## β-MoSi2 (P6222), interstitial Cu
hybrid DFT (HSE06) results
remark: a lower state may be missing; a further charge may be stable; this method missed its lab check
highest thermodynamically stable charge state: 1 e
lowest thermodynamically stable charge state: 0.00 e

## pyrochlore bismuth iridate, cell and coordinates from the r²SCAN meta-GGA
LAK + Boltzmann transport with a constant mean free path results
remark: the same calculation in r2SCAN missed its lab check
low-field ordinary Hall constant at 295 K (positive if hole-like): 4.40 ×10⁻¹⁰ m³/C

## gas-phase electron-impact dissociative ionization TaCl₄(OH) + e⁻ → Cl⁺ + TaCl₃(OH) + 2e⁻
r²SCAN-D4//ωB97X-D3(BJ) results
remark: not checked against measurements
thermochemical threshold Eth(0 K): 17.00 eV

## Pbcn-HfO₂ containing 3.12 at.% La (cation basis) and 1.56 at.% F (anion basis), fully relaxed, single Hf₃₁LaO₆₃F SQS
r²SCAN+rVV10 results
remark: not checked against measurements
shortest pseudocubic lattice parameter: 4.929 Å
intermediate-length cell edge in the pseudocubic setting: 5.219 Å
longest pseudocubic lattice constant: 5.722 Å

## amorphous InGaZnO_x (In/Ga/Zn molar ratio 2/2/1), O atom (bonded to 4 In at 2.08 to 2.19 Å), quenched, defect-free, sample ID 7
LAK on r²SCAN geometries results
remark: such values missed their lab check; a learned potential made the glass
¹⁷O quadrupole coupling constant (C_Q): 1.19 MHz

## gaseous RuH(OC6H5)(C2H5)Cp(CO)
ωB97X-D3(BJ) results
remark: a species has a lower, rearranged form
net dipole moment: 6.00 D

## amorphous InGaZnO_x (In/Ga/Zn molar ratio 1/3/2), O atom (neighbours Ga at 1.88 Å (which has 4 O), Ga at 1.98 Å (4 O), Zn at 2.03 Å (4 O); 2.73 Å from the defect) at interstitial H (charge -1; as H on metal; nearest metals Ga at 1.6 Å, Zn at 2.0 Å, Ga at 2.6 Å, Ga at 2.9 Å and Ga at 3.0 Å)
LAK on r²SCAN geometries results
remark: such values missed their lab check; a learned potential made the glass; usually not the lowest form at this charge
¹⁷O quadrupole coupling constant (C_Q): 4.87 MHz
electric field gradient asymmetry parameter: 0.81

## diamond cubic elemental silicon (Fd3̄m), C–N complex (Cᵢ–Nᵢ), charge -1, Cs symmetry, local vibrational mode: the 3rd highest of 6
HSE06 at r²SCAN's lattice results
harmonic wavenumber for a supercell of 64 lattice sites with single-k-point sampling: 822 1/cm